Calculated properties

| crystal | space group | system | functional | result |
|---|---|---|---|---|
| MgTe | R-3m, No. 166 | +2% uniaxial strain along [11-20] | HSE06+D3 | wavenumber of the lowest-lying optical phonon at the Brillouin zone centre (negative if imaginary) 60.30 cm⁻¹ |
| CuZn<sub>3</sub>Te<sub>4</sub> | P-43m, No. 215 | +2% biaxial strain in the (110) plane | r2SCAN | wavenumber of the lowest-lying optical phonon at the Brillouin zone centre (negative if imaginary) 59.31 cm⁻¹ |
| AlBN<sub>2</sub> | Cm, No. 8 | -1.5% biaxial strain in the (001) plane | r²SCAN+rVV10 | wavenumber of the lowest-lying optical phonon at the Brillouin zone centre (negative if imaginary) 244.6 cm⁻¹; average κ<sub>L</sub> at 300 K 229.8 W/m-K; average lattice thermal conductivity of the isotopically pure crystal at 300 K 237.8 W/m-K |
| Ca<sub>2</sub>In<sub>2</sub>O<sub>5</sub> | I-42m, No. 121 | - | MACE-MPA-0 (machine-learned potential) | wavenumber of the lowest-lying optical phonon at the Brillouin zone centre (negative if imaginary) 127.8 cm⁻¹ |
| NbPt<sub>3</sub> | Pm-3m, No. 221 | - | HSE06 | wavenumber of the lowest-lying optical phonon at the Brillouin zone centre (negative if imaginary) 103.9 cm⁻¹ |
| Li<sub>2</sub>MgSnSe<sub>3</sub>S | P1, No. 1 | - | r2SCAN | wavenumber of the lowest-lying optical phonon at the Brillouin zone centre (negative if imaginary) 75.52 cm⁻¹; relative permittivity ε<sub>r</sub> (electronic contribution, averaged over directions) 4.700; isotropically averaged refractive index n(λ → ∞) 2.168 |
| RuRh<sub>4</sub>Ga<sub>5</sub> | P4/mmm, No. 123 | on the lattice of RuRh4Al5 | SevenNet-0 (machine-learned potential) | wavenumber of the lowest-lying optical phonon at the Brillouin zone centre (negative if imaginary) 49.29 cm⁻¹ |
| Rb2K3AuO2Te | Pmm2 | - | PBEsol | wavenumber of the lowest-lying optical phonon at the Brillouin zone centre (negative if imaginary) 49.60 cm⁻¹; relative permittivity ε<sub>r</sub> (electronic contribution, averaged over directions) 3.449; isotropically averaged refractive index n(λ → ∞) 1.857 |
| MgCdSeS | Pmm2 | - | HSE03 | wavenumber of the lowest-lying optical phonon at the Brillouin zone centre (negative if imaginary) 39.03 cm⁻¹ |
| YZnCuSi<sub>2</sub> | I-4m2, No. 119 | - | PBEsol | wavenumber of the lowest-lying optical phonon at the Brillouin zone centre (negative if imaginary) 76.33 cm⁻¹; ρ<sub>ab</sub> (phonon-limited, 300 K) 25.47 μΩ·cm; phonon-limited electrical resistivity ρ<sub>c</sub> at 300 K 20.78 μΩ·cm; total EPC strength λ 0.352; electronic MFP λ<sub>e</sub> (T = 300 K) 8.689 nm |
| Sc2ZrIn | P4/mmm | +2% biaxial strain in the (001) plane | PBEsol | wavenumber of the lowest-lying optical phonon at the Brillouin zone centre (negative if imaginary) 109.5 cm⁻¹ |
| TaRuNiCu | Pmmm | -2.4% biaxial strain in the (001) plane | HISS | wavenumber of the lowest-lying optical phonon at the Brillouin zone centre (negative if imaginary) 119.5 cm⁻¹ |
| vacancy-ordered double perovskite Rb2PdCl6 | Fm-3m | - | PBEsol | wavenumber of the lowest-lying optical phonon at the Brillouin zone centre (negative if imaginary) 48.01 cm⁻¹ |
| CrB-type ScSi | Cmcm | -2% uniaxial strain along [010] | HSE06 | wavenumber of the lowest-lying optical phonon at the Brillouin zone centre (negative if imaginary) 197.9 cm⁻¹ |
| Cu2SiO3 | Cmc21 | +1.6% biaxial strain in the (100) plane, other dimensions held | rVV10 | wavenumber of the lowest-lying optical phonon at the Brillouin zone centre (negative if imaginary) 60.76 cm⁻¹ |
| SrZnAsH | P3m1, No. 156 | - | MACE-MPA-0+D3(BJ) (machine-learned potential) | wavenumber of the lowest-lying optical phonon at the Brillouin zone centre (negative if imaginary) 124.1 cm⁻¹ |
| VOsPt2 | P4/mmm | - | PBEsol | wavenumber of the lowest-lying optical phonon at the Brillouin zone centre (negative if imaginary) 94.68 cm⁻¹ |
| Ru<sub>7</sub>Al | Fm-3m, No. 225 | - | r2SCAN | wavenumber of the lowest-lying optical phonon at the Brillouin zone centre (negative if imaginary) 36.39 cm⁻¹ |
| Ba<sub>2</sub>Bi<sub>3</sub> | Immm, No. 71 | - | PBEsol | wavenumber of the lowest-lying optical phonon at the Brillouin zone centre (negative if imaginary) 36.58 cm⁻¹ |
| Sn2Si3 | C2/m | - | PBEsol | wavenumber of the lowest-lying optical phonon at the Brillouin zone centre (negative if imaginary) 58.31 cm⁻¹; average κ<sub>L</sub> at 300 K 19.18 W/m-K; average lattice thermal conductivity of the isotopically pure crystal at 300 K 20.23 W/m-K |
| HgHfN<sub>2</sub> | R-3m, No. 166 | - | PBEsol | wavenumber of the lowest-lying optical phonon at the Brillouin zone centre (negative if imaginary) 67.01 cm⁻¹ |
| Na3Br2Cl | Cmcm | - | r2SCAN | wavenumber of the lowest-lying optical phonon at the Brillouin zone centre (negative if imaginary) 76.83 cm⁻¹; relative permittivity ε<sub>r</sub> (electronic contribution, averaged over directions) 2.619; isotropically averaged refractive index n(λ → ∞) 1.618 |
| Al<sub>2</sub>PBi | Pmc2<sub>1</sub>, No. 26 | - | PBEsol | wavenumber of the lowest-lying optical phonon at the Brillouin zone centre (negative if imaginary) 31.45 cm⁻¹; average κ<sub>L</sub> at 300 K 15.12 W/m-K; average lattice thermal conductivity of the isotopically pure crystal at 300 K 15.12 W/m-K |
| rocksalt InTe | - | -2.4% biaxial strain in the (111) plane | MACE-MPA-0 (machine-learned potential) | wavenumber of the lowest-lying optical phonon at the Brillouin zone centre (negative if imaginary) 72.62 cm⁻¹ |